| compound | symmetry | system | theory | remark | result |
|---|---|---|---|---|---|
| Si | - | nearest-neighbor V_Si–Al_Si pair, charge -1, spin 1, about D3d symmetry, nucleus: Si with 4 Si at 2.36 to 2.39 Å, 4.0 Å from the atom with the most spin, mean of 6 alike | HSE06 hybrid DFT | the ground state is unsure | integrated spin magnetization in the atom's Voronoi volume 0.012 electrons; spin-up minus spin-down s occupation in the atom's PAW sphere 0.001 electrons; net p-electron spin within the atom's projector augmented-wave sphere 0.005 electrons |
| 3C-SiC | #216 | point defect C_i, 3C polytype, charge +1, spin 1/2, about D2 symmetry, nucleus: Si with 4 C at 1.87 to 1.89 Å, 7.35 Å from the atom with the most spin, mean of 4 alike | DD-PBE0 on HSE06 geometries | - | integrated spin magnetization in the atom's Voronoi volume 0.002 electrons |